Calculated properties

At the rev-vdW-DF2 level, P (P42/mnm) shows a ρ_calc of 2.885 g/cm3, an average distance from each atom to its closest neighbor of 2.089 angstrom, a lattice parameter a of 3.526 angstrom, a c-axis length of 5.736 angstrom and a d_avg (P site to first-shell neighbours) of 2.089 angstrom. In experiments on P (α white, I-43m), the density is 1.83 g/cm³ (293 K).

At the r²SCAN level, Hf₄C₃N (Cmmm, No. 65) shows a ρ_calc of 12.99 g/cm3, an average distance from each atom to its closest neighbor of 2.298 angstrom, a lattice parameter a of 6.514 angstrom, a b-axis lattice constant of 9.209 angstrom, a c-axis length of 3.256 angstrom and an average nearest-neighbor distance at the 6-coordinate N site of 2.311 angstrom.

At the r²SCAN level, Pb₂TaO₄ (I4/mmm, No. 139) shows a ρ_calc of 10.25 g/cm3, an average distance from each atom to its closest neighbor of 2.144 angstrom, a lattice parameter a of 3.987 angstrom, a c-axis length of 13.44 angstrom and an average nearest-neighbor distance at the 9-coordinate Pb site of 2.856 angstrom.

At the r²SCAN level, YNiSb (F4̄3m, No. 216) (under biaxial strain of -0.8% in the (001) plane) shows a ρ_calc of 7.136 g/cm3, an average distance from each atom to its closest neighbor of 2.731 angstrom, a min. Ni–1NN distance of 2.731 angstrom, a largest Ni–ligand distance in the first coordination shell of 2.731 angstrom and a strain along the (001) plane normal of 0.368 %.